Simulation summary

dysprosium-doped Hf0.5Zr0.5O2 in the polar Pca2_1 phase, Dy on 6.25% of cation sites with compensating V_O on 1.56% of O sites, stress-free, single Hf15Zr15Dy2O63 special quasirandom structure, lowest-barrier path found without constraints for polarization reversal in 32 formula units by DFT (LDA) (remark: not checked against measurements) => energy barrier to polarisation reversal, ΔEb 34.4 meV per formula unit
gaseous Nb(NtBu)(OH)3, name: (tert-butylimido)trihydroxoniobium by ωB97M-V//ωB97X-D3(BJ) => N 2p contribution to the orbital from which the electron is removed in vertical ionisation 56 %, Nb 4d contribution to the orbital from which the electron is removed in vertical ionisation 20 %, C 2p contribution to the orbital from which the electron is removed in vertical ionisation 12 %, O 2p contribution to the orbital from which the electron is removed in vertical ionisation 4 %, RMS radius of the vertically ionized orbital 1.7 Å